{"compound": "isolated Os⁰–Bi⁰ atom pair", "system": "lowest-energy state found, with respect to the isolated atoms", "method": "scalar-relativistic Hartree-Fock", "remark": "not checked against measurements; lacks spin-orbit coupling, which matters here", "pair potential V(r) at r = 2 Å [eV]": 5.861, "pair potential V(r) at r = 2.2 Å [eV]": 2.177, "pair potential V(r) at r = 2.4 Å [eV]": 0.709}
{"compound": "an isolated pair of neutral He and Rb atoms", "system": "lowest electronic state found, relative to the separate atoms", "method": "scalar-relativistic LDA", "remark": "not checked against measurements", "pair potential V(r) at r = 1.3 Å [eV]": 9.003, "pair potential V(r) at r = 1.4 Å [eV]": 6.349, "pair potential V(r) at r = 1.5 Å [eV]": 4.444, "pair potential V(r) at r = 1.6 Å [eV]": 3.089, "pair potential V(r) at r = 1.8 Å [eV]": 1.473, "pair potential V(r) at r = 2 Å [eV]": 0.704}
{"compound": "isolated F⁰–Ne⁰ atom pair", "system": "lowest-energy state found, with respect to the isolated atoms", "method": "scalar-relativistic MP2", "remark": "not checked against measurements", "pair potential V(r) at r = 0.07 Å [eV]": 11653.9, "pair potential V(r) at r = 0.1 Å [eV]": 6914.5, "pair potential V(r) at r = 0.125 Å [eV]": 4847.7, "pair potential V(r) at r = 0.15 Å [eV]": 3570.3, "pair potential V(r) at r = 0.2 Å [eV]": 2156.9, "pair potential V(r) at r = 0.25 Å [eV]": 1413.9}
{"compound": "an isolated pair of neutral V and Pd atoms", "system": "lowest electronic state found, relative to the separate atoms", "method": "scalar-relativistic LDA", "remark": "not checked against measurements", "pair potential V(r) at r = 1.2 Å [eV]": 38.84, "pair potential V(r) at r = 1.3 Å [eV]": 21.84, "pair potential V(r) at r = 1.4 Å [eV]": 11.44, "pair potential V(r) at r = 1.5 Å [eV]": 5.169, "pair potential V(r) at r = 1.6 Å [eV]": 1.426, "pair potential V(r) at r = 1.8 Å [eV]": -2.129}
{"compound": "isolated Cl⁰–Kr⁰ atom pair", "system": "lowest-energy state found, with respect to the isolated atoms", "method": "scalar-relativistic PBE0", "remark": "not checked against measurements", "pair potential V(r) at r = 1.8 Å [eV]": 6.109, "pair potential V(r) at r = 2 Å [eV]": 2.795, "pair potential V(r) at r = 2.2 Å [eV]": 1.181, "pair potential V(r) at r = 2.4 Å [eV]": 0.441, "pair potential V(r) at r = 2.6 Å [eV]": 0.130, "pair potential V(r) at r = 2.8 Å [eV]": 0.013}
{"compound": "an isolated pair of neutral Sc and Pt atoms", "system": "lowest electronic state found, relative to the separate atoms", "method": "scalar-relativistic CCSD(T)", "remark": "not checked against measurements; lacks spin-orbit coupling, which matters here", "pair potential V(r) at r = 1.6 Å [eV]": 3.159, "pair potential V(r) at r = 1.8 Å [eV]": -2.417, "pair potential V(r) at r = 2 Å [eV]": -4.344}
{"compound": "an isolated pair of neutral Se and In atoms", "system": "lowest electronic state found, relative to the separate atoms", "method": "scalar-relativistic r²SCAN", "remark": "not checked against measurements; the basis may hold a barely bound electron too tightly", "pair potential V(r) at r = 0.4 Å [eV]": 4800.7}
{"compound": "isolated Na⁰–Cs⁰ atom pair", "system": "lowest-energy state found, with respect to the isolated atoms", "method": "scalar-relativistic ωB97M-V", "remark": "not checked against measurements", "pair potential V(r) at r = 2 Å [eV]": 4.150, "pair potential V(r) at r = 2.2 Å [eV]": 2.190, "pair potential V(r) at r = 2.4 Å [eV]": 1.101, "pair potential V(r) at r = 2.6 Å [eV]": 0.439, "pair potential V(r) at r = 2.8 Å [eV]": -0.001, "pair potential V(r) at r = 3 Å [eV]": -0.302}
{"compound": "isolated Ti⁰–Y⁰ atom pair", "system": "lowest-energy state found, with respect to the isolated atoms", "method": "scalar-relativistic ωB97M-V", "remark": "not checked against measurements", "pair potential V(r) at r = 1.2 Å [eV]": 51.11, "pair potential V(r) at r = 1.3 Å [eV]": 32.87, "pair potential V(r) at r = 1.4 Å [eV]": 20.91, "pair potential V(r) at r = 1.5 Å [eV]": 12.90, "pair potential V(r) at r = 1.6 Å [eV]": 7.695, "pair potential V(r) at r = 1.8 Å [eV]": 2.452}
{"compound": "isolated Be⁰–Ti⁰ atom pair", "system": "lowest-energy state found, with respect to the isolated atoms", "method": "scalar-relativistic PBE0", "remark": "not checked against measurements", "pair potential V(r) at r = 2.2 Å [eV]": -0.620}
{"compound": "isolated Sn⁰–La⁰ atom pair", "system": "lowest-energy state found, with respect to the isolated atoms", "method": "scalar-relativistic CCSD(T)", "remark": "not checked against measurements", "pair potential V(r) at r = 1.6 Å [eV]": 32.74, "pair potential V(r) at r = 2.2 Å [eV]": 1.379, "pair potential V(r) at r = 2.4 Å [eV]": -0.806, "pair potential V(r) at r = 2.6 Å [eV]": -1.732}
{"compound": "isolated Ru⁰–Pd⁰ atom pair", "system": "lowest-energy state found, with respect to the isolated atoms", "method": "scalar-relativistic CCSD(T)", "remark": "not checked against measurements", "pair potential V(r) at r = 0.9 Å [eV]": 325.8, "pair potential V(r) at r = 1 Å [eV]": 196.2, "pair potential V(r) at r = 1.1 Å [eV]": 120.3, "pair potential V(r) at r = 1.2 Å [eV]": 74.47, "pair potential V(r) at r = 1.3 Å [eV]": 46.31, "pair potential V(r) at r = 1.4 Å [eV]": 28.44}
{"compound": "isolated He⁰–Ar⁰ atom pair", "system": "lowest-energy state found, with respect to the isolated atoms", "method": "scalar-relativistic r²SCAN", "remark": "this method missed its lab check on noble gases' repulsion below 80 eV", "pair potential V(r) at r = 0.25 Å [eV]": 622.8, "pair potential V(r) at r = 0.3 Å [eV]": 440.0, "pair potential V(r) at r = 0.35 Å [eV]": 317.4, "pair potential V(r) at r = 0.4 Å [eV]": 232.1, "pair potential V(r) at r = 0.45 Å [eV]": 172.0, "pair potential V(r) at r = 0.5 Å [eV]": 129.4}
{"compound": "isolated K⁰–Ca⁰ atom pair", "system": "lowest-energy state found, with respect to the isolated atoms", "method": "scalar-relativistic CCSD(T)", "remark": "not checked against measurements", "pair potential V(r) at r = 1.1 Å [eV]": 69.92, "pair potential V(r) at r = 1.2 Å [eV]": 50.25, "pair potential V(r) at r = 1.3 Å [eV]": 36.68, "pair potential V(r) at r = 1.4 Å [eV]": 27.04, "pair potential V(r) at r = 1.5 Å [eV]": 20.08, "pair potential V(r) at r = 1.6 Å [eV]": 15.06}
{"compound": "an isolated pair of neutral Zn and Pb atoms", "system": "lowest electronic state found, relative to the separate atoms", "method": "scalar-relativistic ωB97M-V", "remark": "not checked against measurements", "pair potential V(r) at r = 0.35 Å [eV]": 8567.8, "pair potential V(r) at r = 0.4 Å [eV]": 5892.4, "pair potential V(r) at r = 0.45 Å [eV]": 4172.2, "pair potential V(r) at r = 0.5 Å [eV]": 2991.9, "pair potential V(r) at r = 0.6 Å [eV]": 1577.7, "pair potential V(r) at r = 0.7 Å [eV]": 887.8}
{"compound": "isolated Cd⁰–Ta⁰ atom pair", "system": "lowest-energy state found, with respect to the isolated atoms", "method": "scalar-relativistic Hartree-Fock", "remark": "not checked against measurements", "pair potential V(r) at r = 0.4 Å [eV]": 7846.5, "pair potential V(r) at r = 0.45 Å [eV]": 5410.5, "pair potential V(r) at r = 0.5 Å [eV]": 3824.6, "pair potential V(r) at r = 0.6 Å [eV]": 2065.6, "pair potential V(r) at r = 0.7 Å [eV]": 1184.1, "pair potential V(r) at r = 0.8 Å [eV]": 694.1}
{"compound": "isolated Fe⁰–Zr⁰ atom pair", "system": "lowest-energy state found, with respect to the isolated atoms", "method": "scalar-relativistic LDA", "remark": "not checked against measurements", "pair potential V(r) at r = 0.6 Å [eV]": 937.5, "pair potential V(r) at r = 0.7 Å [eV]": 519.9, "pair potential V(r) at r = 0.8 Å [eV]": 284.0, "pair potential V(r) at r = 0.9 Å [eV]": 158.5, "pair potential V(r) at r = 1 Å [eV]": 89.38, "pair potential V(r) at r = 1.1 Å [eV]": 49.41}
{"compound": "isolated He⁰–Kr⁰ atom pair", "system": "lowest-energy state found, with respect to the isolated atoms", "method": "scalar-relativistic r²SCAN", "remark": "this method missed its lab check on noble gases' repulsion below 80 eV", "pair potential V(r) at r = 0.07 Å [eV]": 8678.7, "pair potential V(r) at r = 0.1 Å [eV]": 5088.2, "pair potential V(r) at r = 0.125 Å [eV]": 3543.2, "pair potential V(r) at r = 0.15 Å [eV]": 2574.1, "pair potential V(r) at r = 0.2 Å [eV]": 1477.8, "pair potential V(r) at r = 0.25 Å [eV]": 928.6}
{"compound": "isolated Li⁰–Pd⁰ atom pair", "system": "lowest-energy state found, with respect to the isolated atoms", "method": "scalar-relativistic r²SCAN", "remark": "not checked against measurements", "pair potential V(r) at r = 0.1 Å [eV]": 9309.6, "pair potential V(r) at r = 0.125 Å [eV]": 6410.2, "pair potential V(r) at r = 0.15 Å [eV]": 4643.8, "pair potential V(r) at r = 0.2 Å [eV]": 2733.4, "pair potential V(r) at r = 0.25 Å [eV]": 1772.1, "pair potential V(r) at r = 0.3 Å [eV]": 1193.2}
{"compound": "an isolated pair of neutral He and Be atoms", "system": "lowest electronic state found, relative to the separate atoms", "method": "scalar-relativistic ωB97M-V", "remark": "not checked against measurements", "pair potential V(r) at r = 0.6 Å [eV]": 24.88, "pair potential V(r) at r = 0.7 Å [eV]": 15.17, "pair potential V(r) at r = 0.8 Å [eV]": 9.623, "pair potential V(r) at r = 0.9 Å [eV]": 6.415, "pair potential V(r) at r = 1 Å [eV]": 4.528, "pair potential V(r) at r = 1.1 Å [eV]": 3.383}
{"compound": "an isolated pair of neutral Mn and Cu atoms", "system": "lowest electronic state found, relative to the separate atoms", "method": "scalar-relativistic PBE0", "remark": "not checked against measurements", "pair potential V(r) at r = 2 Å [eV]": -0.463, "pair potential V(r) at r = 2.2 Å [eV]": -1.063}
{"compound": "isolated S⁰–La⁰ atom pair", "system": "lowest-energy state found, with respect to the isolated atoms", "method": "scalar-relativistic ωB97M-V", "remark": "not checked against measurements", "pair potential V(r) at r = 1.2 Å [eV]": 72.49, "pair potential V(r) at r = 1.3 Å [eV]": 47.28, "pair potential V(r) at r = 1.4 Å [eV]": 29.79, "pair potential V(r) at r = 1.5 Å [eV]": 17.85, "pair potential V(r) at r = 1.6 Å [eV]": 9.630, "pair potential V(r) at r = 1.8 Å [eV]": 0.216}
{"compound": "isolated Lu⁰–W⁰ atom pair", "system": "lowest-energy state found, with respect to the isolated atoms", "method": "scalar-relativistic LDA", "remark": "not checked against measurements", "pair potential V(r) at r = 0.9 Å [eV]": 428.3, "pair potential V(r) at r = 1 Å [eV]": 251.1}
{"compound": "isolated Li⁰–V⁰ atom pair", "system": "lowest-energy state found, with respect to the isolated atoms", "method": "scalar-relativistic PBE0", "remark": "not checked against measurements", "pair potential V(r) at r = 0.7 Å [eV]": 69.28, "pair potential V(r) at r = 0.8 Å [eV]": 43.51, "pair potential V(r) at r = 0.9 Å [eV]": 27.31, "pair potential V(r) at r = 1 Å [eV]": 17.41, "pair potential V(r) at r = 1.1 Å [eV]": 11.53, "pair potential V(r) at r = 1.2 Å [eV]": 7.820}